Calculated properties

## Al7SiP6As2 (Imm2), middle pair
DFT (r2SCAN) results
remark: doubtful: the reference from which the result counts may be unsound
E_int of the pair (< 0 for attraction): 0.038 eV